| Formula | Space group | Case | Theory | Remark | Result |
|---|---|---|---|---|---|
| LaPt<sub>2</sub>Si<sub>2</sub> | I4/mmm | - | PBE | doubtful: it includes the strain energy of another functional's geometry | E<sub>f</sub> -0.99 eV per atom |
| thortveitite (scandium disilicate) | C2/m | +2% (001) biaxial strain | PBEsol | doubtful: the differences between the cells may be largely numerical noise or rounding | direction-averaged hole mass m<sub>h</sub> (harmonic mean) 2.041 m0 |
| δ′-niobium nitride | P6<sub>3</sub>/mmc | +1.6% (0001) biaxial strain | PBE | without LO-TO splitting | highest optical phonon frequency at Γ 625 cm^-1 |
| In<sub>3</sub>GaSb<sub>2</sub>P<sub>2</sub> | Cmm2 | at p = 1 GPa | PET-OMAD-S (machine-learned potential) | without LO-TO splitting | highest optical phonon frequency at Γ 302 cm^-1 |
| ruthenium iron telluride RuFeTe4 | P2/m, No. 10 | +2% strain applied along the [010] axis | HSE06 | - | calculated lowest direct bandgap 1.630 eV |
| tetragonal lead titanate | P4mm | under uniaxial strain of +1.5% in the [110] direction | PBE | - | calculated lowest direct bandgap 2.934 eV |
| Rb4CuMnF8 | I4/mcm | - | PBE+U | - | unit-cell parameter a 6.122 Å; c-axis lattice parameter 27.54 Å |
| chalcopyrite CuTlSe<sub>2</sub> | - | -0.75% (110) biaxial strain | LDA | - | strain energy E<sub>s</sub> 0.932 meV atom⁻¹; average in-plane normal stress (+ tensile, − compressive) -0.761 GPa |
| Ru<sub>4</sub>Pt<sub>2</sub>NiAl<sub>7</sub> | P4mm | under uniaxial strain of +2.4% in the [110] direction | MACE-MPA-0 (machine-learned potential) | - | strain energy E<sub>s</sub> 6.027 meV atom⁻¹; uniaxial stress (tension positive) 5.865 GPa |
| Ru2PtAgAl | No. 107 | - | PBEsol | - | average DOS within approximately ±0.2 eV of the Fermi level 1.129 states/eV per atom |
| BaSrZr<sub>2</sub>O<sub>6</sub> | Fm-3m | - | PBEsol | - | theoretical density 5.835 g cm⁻³; ⟨d<sub>NN</sub>⟩ 2.248 Å; unit-cell parameter a 8.306 Å; ⟨d⟩ from the Zr site to its 6 NNs 2.076 Å |
| In3GaSe3S | - | sheet, -2.4% biaxial strain in its plane | LDA | - | ⟨d<sub>NN</sub>⟩ 2.479 Å; distance between the outermost atomic planes 5.301 Å; maximum distance from S to its first-shell neighbors 2.499 Å |
| HfZr3O8 | P-42m | +2% biaxial strain in the (001) plane, other dimensions held | HSE06@PBE | - | calculated energy band gap 5.83 eV |
| In<sub>4</sub>GaAlP<sub>6</sub> | P3m1 | - | PBEsol | - | lowest q = 0 optical phonon frequency ν<sub>opt</sub> (minus sign if imaginary) 36.13 cm^-1 |
| TaSbO<sub>5</sub> | Amm2 | - | PBEsol+U | - | Θ<sub>D</sub> (elastic) 409.0 K |
| β-lithium aluminide | Fd-3m | - | LDA | - | volume per atom 15.3 Å³ per atom |